Computed values

r2SCAN run on B-Nb2O5 (space group C2/c), Au on Nb's site (remark: the spin is unsure) finished: m_loc(Au), q = +4, PAW-sphere projection = 0.04 μB, m_loc(Au), q = +3, PAW-sphere projection = 0.00 μB, m_loc(Au), q = -3, PAW-sphere projection = 0.52 μB